Computed values

At the HSE12s+SOC level, ZrTiCo2Cu2In2 [P-4m2, no. 115] ((110) plane strained biaxially by +1.6%) shows a volume of 15.9 Å³ per atom.